Calculated properties

We ran DFT-PBE on MoNi₂Si₂Ti (Pmc2₁) and found that its density of states within about 0.4 eV of the Fermi energy is 0.629 states/eV per atom.